First-principles data

Compound  Symmetry  System  Theory  Result
BAs  #216  in tension along [211], other stresses relaxed  r2SCAN  ΔV/V_0 at 1% tensile strain 0.8 %; ΔV/V_0 at 2.5% tensile strain 1.9 %; ΔV/V_0 at 5% tensile strain 3.9 %; ΔV/V_0 at 7.5% tensile strain 6.0 %; ΔV/V_0 at 10% tensile strain 8.1 %; ΔV/V_0 at 12.5% tensile strain 10.2 %
V2AlC  #194  MAX-phase structure, in shear on (0001) along [2-1-10], other stresses relaxed  r2SCAN  volumetric strain at a shear strain of 1.4% 0.0 %; volumetric strain at a shear strain of 3.5% 0.1 %; volumetric strain at a shear strain of 7% 0.4 %; volumetric strain at a shear strain of 10.5% 0.9 %; volumetric strain at a shear strain of 12.2% 1.2 %; volumetric strain at a shear strain of 14% 1.6 %